Calculated properties

Q: What does LDA on r²SCAN+rVV10 geometries give for a shorted capacitor of polar (Pca21) Hf0.5Zr0.5O2 (111) between Ir(111) electrodes (6 cation planes thick, ordered alloy, fcc Ir strained to fit the film, abrupt single-domain model, polarization counted from cubic fluorite, with 1/2 O added for each outermost cation at its top interface) (remark: not checked against measurements)?
A: The difference in average electron barrier height of the two interfaces (polarization up minus down) is -0.17 eV and the energy difference between polarization states (up minus down) is -0.57 J/m2.

Task: estimate the RPBE on r²SCAN+rVV10 geometries result for a zero-bias MIM junction of FE Hf$_{0.5}$Zr$_{0.5}$O$_{2}$(001) (Pca2_1) with Mo(110) on both sides (8 cation planes thick, ordered alloy, bcc Mo strained to fit the film, abrupt single-domain model, polarization counted from cubic fluorite, with Nb in place of the metal of the electrode's first plane at its top interface) (remark: not checked against measurements).
Answer: difference in average electron barrier height of the two interfaces (polarization up minus down) 0.04 eV and energy difference between polarization states (up minus down) 0.39 J/m2

Q: What does r²SCAN+rVV10 give for a shorted capacitor of polar (Pca21) Hf0.5Zr0.5O2 (001) between W(110) electrodes (8 cation planes thick, ordered alloy, bcc W strained to fit the film, abrupt single-domain model, polarization counted from cubic fluorite, with 1/2 F added for each outermost cation at its top interface) (remark: not checked against measurements)?
A: The difference in average electron barrier height of the two interfaces (polarization up minus down) is 0.18 eV.

Task: estimate the PBEsol on r²SCAN+rVV10 geometries result for a shorted capacitor of wurtzite Al0.67Sc0.33N (0001) between Ti-ended TiN(111) electrodes (8 cation planes thick, ordered alloy with zigzag chains of the rarer cation, rock-salt TiN strained to fit the film, single domain, with Mg in place of all the outermost cations at its top interface) (remark: not checked against measurements; the electrode is strained by up to 5.6%; an interface reacted).
Answer: difference in average electron barrier height of the two interfaces (polarization up minus down) -0.75 eV and energy difference between polarization states (up minus down) 0.11 J/m2